DFT results

Within DFT (PBE), μ-Fe$_7$Nb$_6$ (+1% (0001) biaxial strain) is found to have a cell length a of 4.916 Å, a c-axis lattice parameter of 26.42 Å, a ρ$_{calc}$ of 8.546 g/cm³, an average distance from each atom to its closest neighbor of 2.559 Å, a smallest first-neighbour distance of iron of 2.431 Å and a longest Fe–neighbour distance in the first coordination sphere of 2.926 Å.
Cu$_2$NiCo$_2$ (space group P3m1) (+0.75% strain applied along the [0001] axis) was studied in DFT (PBEsol), where its cell length a equals 2.469 Å, its c-axis lattice parameter equals 20.45 Å, its ρ$_{calc}$ equals 9.345 g/cm³, its average distance from each atom to its closest neighbor equals 2.444 Å, its smallest first-neighbour distance of nickel equals 2.426 Å and its longest Ni–neighbour distance in the first coordination sphere equals 2.482 Å.
Within rVV10, WSeTe (space group Cm) (+1.6% biaxial strain in the (001) plane) is found to have a cell length a of 28.75 Å, a unit cell dimension b of 3.527 Å, a c-axis lattice parameter of 5.980 Å, a ρ$_{calc}$ of 8.764 g/cm³, an average distance from each atom to its closest neighbor of 2.640 Å and a smallest first-neighbour distance of tellurium of 2.748 Å.
Within PBE+U, MnCo2B2O6 (space group Pnnm) is found to have a cell length a of 4.619 Å, a unit cell dimension b of 5.642 Å and a c-axis lattice parameter of 8.470 Å.
Within DFT (LDA), Ga$_2$S$_3$ (digallium trisulfide) (space group Imm2) (at p = 2 GPa) is found to have a cell length a of 3.576 Å, a unit cell dimension b of 10.73 Å, a c-axis lattice parameter of 5.088 Å, a ρ$_{calc}$ of 4.008 g/cm³, an average distance from each atom to its closest neighbor of 2.222 Å and a smallest first-neighbour distance of sulfur of 2.184 Å. Measurements on Ga2S3 (monoclinic, wurtzite superstructure, Cc) at ambient pressure find a density of 3.77 g/cm³.
Within DFT (PBEsol), MoSi6VZr (space group #3) ((001) in-plane biaxial strain of -0.8%) is found to have a cell length a of 4.662 Å, a unit cell dimension b of 6.446 Å, a c-axis lattice parameter of 4.728 Å, a ρ$_{calc}$ of 5.431 g/cm³, an average distance from each atom to its closest neighbor of 2.503 Å and a smallest first-neighbour distance of molybdenum of 2.521 Å.
rutile niobium(IV) oxide (space group P4$_2$/mnm) (at p = 12 GPa) was studied in DFT (r2SCAN), where its cell length a equals 4.883 Å, its c-axis lattice parameter equals 2.838 Å, its ρ$_{calc}$ equals 6.130 g/cm³, its average distance from each atom to its closest neighbor equals 1.971 Å, its smallest first-neighbour distance of niobium equals 1.971 Å and its longest Nb–neighbour distance in the first coordination sphere equals 2.052 Å. Experimentally, NbO2 (rutile type, P42/mnm) at ambient pressure has a density of 5.9 g/cm³. Experimentally, NbO2 (rutile, P42/mnm) at ambient pressure has a = 4.846, c = 3.031 Å (high-temperature form).
Within DFT (PBE), Sn$_4$Pb$_2$S$_3$Se$_3$ (space group Pm) (-0.5% strain applied along the [001] axis) is found to have a cell length a of 7.363 Å, a unit cell dimension b of 4.244 Å, a c-axis lattice parameter of 10.46 Å, a ρ$_{calc}$ of 6.213 g/cm³, an average distance from each atom to its closest neighbor of 2.886 Å and a smallest first-neighbour distance of sulfur of 2.816 Å.